Calculated properties

formula, space group, functional, result
LiSrAl2, Cmcm, r²SCAN+rVV10, volumetric mass density 2.61 g/cc; E_compound − E_competing phases 74 meV per atom; cohesion energy 2.94 eV/atom; D(E_F) 0.33 per eV per atom
ordered Mg0.5Cd0.5I2, I-4, r²SCAN+rVV10, volumetric mass density 4.42 g/cc; E_compound − E_competing phases 53 meV per atom; cohesion energy 2.41 eV/atom